Simulation summary

- Al-doped monoclinic Hf0.25Zr0.75O2 (P21/c) with Al on 12.5% of cation sites and charge-compensating vacancies on 3.12% of O sites, stress-free, one quasi-random Zr21Hf7Al4O62 cell: r2SCAN+rVV10 mean Born effective charge of Al 3.41 e, mean Born effective charge of Zr 5.17 e, mean Born effective charge of Hf 5.09 e, mean Born effective charge of O -2.55 e